DFT-r2SCAN run on Ba2LuCuO4 in P4/mmm, (201) surface (remark: may be polar) finished: surface energy γ = 0.90 J m⁻²